Simulation summary

## K3RbCl4 (Cmmm, No. 65)
HSE06 hybrid DFT results
computed smallest valence-to-conduction band gap at the same k-point: 6.325 eV

## chalcopyrite-type BeSiP2
MS0 results
cell volume per atom: 17 A^3/atom

## CdPb3Sn2S6 (Pm, No. 6), at 6 GPa
SevenNet-0 (machine-learned potential) results
softest optical mode frequency at q = 0 (negative if unstable): 26.43 1/cm

## BaCuZnSn (R3m, No. 160)
DFT (PBEsol) results
bulk modulus K: 47 GPa

## ZrRhBi (F-43m)
optB88-vdW results
computed smallest valence-to-conduction band gap at the same k-point: 1.008 eV

## ZrNi2In (P6_3/mmc, No. 194)
r2SCAN meta-GGA results
electron-phonon resistivity at 300 K: 20 uOhm cm

## Sr2Au3Ge (R-3m)
HSE06 hybrid DFT results
cell volume per atom: 23 A^3/atom

## Pt3Pd (I4/mmm, No. 139)
HSE06 hybrid DFT results
softest optical mode frequency at q = 0 (negative if unstable): 66.30 1/cm